DFT results

crystal; space group; case; functional; surface energy per unit area [J m⁻²]
(10-10)-oriented hexagonal Mn3Ir surface; P63/mmc; 13.4 Å thin film; MACE-MPA-0 (machine-learned potential); 2.58
(0001)-oriented hexagonal close-packed ruthenium metal surface; -; 6.4 Å thin film; EAM (force field); 3.03